Simulation summary

2H-GaAs | PBE+D3(BJ) | calculated E$_{g}$ (direct) 0.394 eV; vs measured: GaAs (sphalerite, F-43m): band gap 1.42 eV (298 K)
monoclinic Ge$_{5}$Si$_{9}$ (Cm), sheared by +1.2% between the [001] and [010] axes | GFN1-xTB (tight binding) | calculated E$_{g}$ (direct) 0.639 eV
cubic MgLi$_{6}$Br$_{8}$ (Fm$\bar{3}$m), in the unit cell of Li$_{6}$MgCl$_{8}$ | PBE | calculated E$_{g}$ (direct) 5.014 eV
HfO2 (Pca21), -1% uniaxial strain along [100] | HSE06@PBE | calculated E$_{g}$ (direct) 6.536 eV; vs measured: unstrained HfO2 (phase not stated): smallest direct gap 5.9 eV
tetragonal PaYO$_{4}$ (I4$_{1}$/amd), +4.5% (001) biaxial strain | HSE06 | calculated E$_{g}$ (direct) 4.173 eV
4H-SiC (P6$_{3}$mc), +4.5% biaxial strain parallel to (0001), zero out-of-plane strain | HSE06@PBE | calculated E$_{g}$ (direct) 4.106 eV; vs measured: unstrained SiC (3C, F-43m): smallest direct gap 6.0 eV (298 K)
MoS$_{2}$, two-dimensional crystal, uniaxial Δa/a$_{0}$ = +1.5%, with a the shortest lattice vector | HSE06 | calculated E$_{g}$ (direct) 2.087 eV
cubic HfSiO$_{4}$ (F$\bar{4}$3m), -1.5% (001) biaxial strain | GW (G0W0 from PBE) | calculated E$_{g}$ (direct) 6.919 eV